Calculated properties

KLuO2 (space group P6_3/mmc), strained +4.5% in shear between [1-100] and [11-20] | r2SCAN meta-GGA | strain energy per atom: 7.631 meV per atom | shear stress component: 3.571 GPa
KNO3 (space group R3m), +0.5% biaxial strain in the (10-10) plane | DFT (PBEsol) | strain energy per atom: -0.069 meV per atom | mean in-plane normal stress in the tension-positive convention: 0.130 GPa
Ti4RhPd (space group P4/mmm), (001) in-plane biaxial strain of -2% | PET-OMat-S (machine-learned potential) | strain energy per atom: 6.261 meV per atom | mean in-plane normal stress in the tension-positive convention: -2.809 GPa
NaAlAsH (space group P6_3mc), +2% uniaxial deformation along [11-20] | DFT (PBEsol) | strain energy per atom: 1.905 meV per atom | applied uniaxial stress (σ > 0 for tension): 1.646 GPa
GaAlS2Se (space group Cm), (100) in-plane biaxial strain of -0.5% | rVV10 | strain energy per atom: 0.333 meV per atom | mean in-plane normal stress in the tension-positive convention: -0.461 GPa
HfZr2 (space group P6/mmm), (0001) in-plane biaxial strain of -0.5% | SevenNet-l3i5 (machine-learned potential) | strain energy per atom: 0.764 meV per atom | mean in-plane normal stress in the tension-positive convention: -1.089 GPa
aluminum selenide (space group Cc), (001) in-plane biaxial strain of +2% | PET-MAD-S 1.6 (machine-learned potential) | strain energy per atom: 3.802 meV per atom | mean in-plane normal stress in the tension-positive convention: 1.139 GPa
In4Se5S (space group Cm), +2.4% uniaxial strain along [010] | r²SCAN+D3(BJ) | strain energy per atom: 3.800 meV per atom | applied uniaxial stress (σ > 0 for tension): 1.949 GPa
AgBiF4 (space group I41/amd), +1.6% biaxial strain in the (001) plane | PBEsol+D3 | strain energy per atom: 3.011 meV per atom | mean in-plane normal stress in the tension-positive convention: 2.005 GPa
Pb2MgSSe2 (space group Imm2), +1.5% uniaxial strain along [100] | r2SCAN meta-GGA | strain energy per atom: 1.327 meV per atom | applied uniaxial stress (σ > 0 for tension): 1.104 GPa
enargite-type copper thiophosphate, (010) in-plane biaxial strain of -1% | DFT (PBEsol) | strain energy per atom: 1.694 meV per atom | mean in-plane normal stress in the tension-positive convention: -1.625 GPa
Ge7Si3 (space group R3m), (11-20) in-plane biaxial strain of +1.6% | GFN1-xTB (tight binding) | strain energy per atom: 5.177 meV per atom | mean in-plane normal stress in the tension-positive convention: 2.139 GPa
ScAlN2 (space group R-3m), (0001) in-plane biaxial strain of +1% | MACE-MPA-0 (machine-learned potential) | strain energy per atom: 3.294 meV per atom | mean in-plane normal stress in the tension-positive convention: 5.181 GPa
GaAl6BN8 (space group P-4m2), +2% biaxial strain in the (001) plane | PET-OMat-S (machine-learned potential) | strain energy per atom: 7.601 meV per atom | mean in-plane normal stress in the tension-positive convention: 5.816 GPa
magnesium metastannate (space group P2_1/m), -1.6% uniaxial deformation along [010] | rigid-ion Morse (force field) | strain energy per atom: 2.288 meV per atom | applied uniaxial stress (σ > 0 for tension): -3.537 GPa
In2AlP2As (space group P3m1), (0001) in-plane biaxial strain of -4.5% | GFN1-xTB (tight binding) | strain energy per atom: 39.77 meV per atom | mean in-plane normal stress in the tension-positive convention: -5.980 GPa
NBrCl (space group P-1), (100) in-plane biaxial strain of +1.6% | rVV10 | strain energy per atom: 0.627 meV per atom | mean in-plane normal stress in the tension-positive convention: 0.229 GPa
GeBi4Te7 (space group P-3m1), (0001) in-plane biaxial strain of -3% | rVV10 | strain energy per atom: 12.92 meV per atom | mean in-plane normal stress in the tension-positive convention: -2.049 GPa
hexagonal gallium(III) sulfide, (0001) in-plane biaxial strain of -2% | r2SCAN meta-GGA | strain energy per atom: 4.551 meV per atom | mean in-plane normal stress in the tension-positive convention: -1.778 GPa
aluminum antimonide, (001) in-plane biaxial strain of -3.6% | DFT (PBEsol) | strain energy per atom: 20.70 meV per atom | mean in-plane normal stress in the tension-positive convention: -3.244 GPa
VCrPt4 (space group Pmmm), -1.5% uniaxial strain along [010] | SevenNet-l3i5 (machine-learned potential) | strain energy per atom: 0.591 meV per atom | applied uniaxial stress (σ > 0 for tension): -0.834 GPa
Ca2Rh3As (space group R-3m), +1% biaxial strain in the (0001) plane, other dimensions held | PET-OMAD-S (machine-learned potential) | strain energy per atom: 2.945 meV per atom | mean in-plane normal stress in the tension-positive convention: 2.668 GPa
strontium hafnate (space group Cmcm), (001) in-plane biaxial strain of -1.5% | r2SCAN meta-GGA | strain energy per atom: 5.928 meV per atom | mean in-plane normal stress in the tension-positive convention: -4.797 GPa
monoclinic zirconium molybdate (space group C2/c), -1.5% uniaxial deformation along [001] | r2SCAN meta-GGA | strain energy per atom: 1.439 meV per atom | applied uniaxial stress (σ > 0 for tension): -2.355 GPa